{"compound": "InGaZnO4 in a low-density amorphous state at 4.75 g/cm³", "system": "O atom (bonded to 1 Ga and 2 Zn; 2.83 Å from the defect) at interstitial H (charge -1; as a hydroxyl; nearest metals Zn at 2.5 Å, Zn at 2.5 Å, Zn at 3.2 Å, Ga at 3.6 Å and In at 3.6 Å)", "method": "r²SCAN", "remark": "not checked against measurements; a learned potential made the glass; metals trap two of the electrons, and in HSE06 such forms are almost never as stable as charge +1; without the cell's charged background, about 0.2 eV higher per unit of positive charge; with the core hole its sign may differ", "O 1s BE shift (initial state only) vs. mean O BE of the defect-free film [eV]": -0.43, "change in the atom's initial-state O 1s binding energy on introducing the defect [eV]": -0.22}